Simulation summary

At the hybrid DFT (HSE06) level, BaGe₂IrRu [F222] shows a density of states within about 0.4 eV of the Fermi level of 0.303 states/eV per atom.

According to DFT (r2SCAN), Bi₂NaO₆Ta [R3] has a hole mass (harmonic mean over directions) of 2.940 m_e.

According to r2SCAN+SOC, Mo₂Si₃Ti [Amm2] (+1.5% uniaxial strain along [010]) has a density of states within about 0.2 eV of the Fermi level of 0.144 states/eV per atom.

At the PET-OMAD-S+D3(BJ) (machine-learned potential) level, Bi8Te9S3 [Pm] shows a volume of 29 Å³/atom.

According to r2SCAN+SOC, C₄NbTa₂Ti [Pmm2] has an energy of formation of -0.8 eV/atom.

At the DFT (r2SCAN) level, Ag₂KO₄V [I-42m] (at 2.5 GPa) shows a static permittivity of 12.

According to BEEF-vdW, MoSe₃TeZr [P3m1] (at 2 GPa) has a volume of 24 Å³/atom.

According to DFT (PBEsol), C₃Si₂Ta [I-4m2] has a density of states within about 0.2 eV of the Fermi level of 0.357 states/eV per atom, a shear modulus (Hill average) of 81.00 GPa, a Young's modulus (Hill average) of 215.5 GPa, an elastic constant C11 of 395.5 GPa, an elastic constant C12 of 77.25 GPa and an elastic constant C13 of 159.8 GPa.